orthorhombic Sc5Sn2Ge2 [Cmce, orthorhombic] by DFT (r2SCAN) => permittivity at 633 nm (ε1) 4.3, permittivity at 633 nm (ε2) 16
monoclinic Ta4Nb3Au2 [C2/m, monoclinic] by DFT (r2SCAN) => permittivity at 633 nm (ε1) -5.0, permittivity at 633 nm (ε2) 26